| Formula | Space group | System | Functional | Remark | Isotropic ¹⁷O hyperfine coupling a [MHz] | Axial ¹⁷O hyperfine coupling b (A∥ = a + 2b) [MHz] | Quadrupole coupling eQVzz/h of ¹⁷O [MHz] | Net spin on the atom (in its Voronoi cell) [electrons] |
|---|---|---|---|---|---|---|---|---|
| monoclinic ZrO2 | - | Os incorporated on the Zr sublattice (Os_Zr), charge +3, spin 1/2, about C1 symmetry, nucleus: O with 1 Os at 1.94 Å and 3 Zr at 2.25 to 2.41 Å, 1.94 Å from the atom with the most spin | PBEsol on HSE06 geometries | - | -1.43 | -8.90 | -5.33 | 0.053 |
| monoclinic HfO2 | P21/c | Si on Hf's site next to Ti on Hf's site, charge +1, spin 1/2, about C1 symmetry, nucleus: O with 3 Hf at 2.07 to 2.18 Å and 1 O at 2.16 Å, 2.16 Å from the atom with the most spin | DD-PBE0 on HSE06 geometries | a lower, rearranged state exists | -71.9 | -76.9 | -6.72 | 0.471 |
| corundum (Al2O3) | - | Zn–Ge complex (Zn_Al–Ge_Al), charge -1, spin 1/2, about C3 symmetry, nucleus: O with 2 Al at 1.83 Å, 1 Ge at 1.99 Å and 1 Zn at 2.22 Å, 1.99 Å from the atom with the most spin, mean of 3 alike | PBEsol on HSE06 geometries | this charge is never the stable one | -57.6 | -9.75 | 2.89 | 0.062 |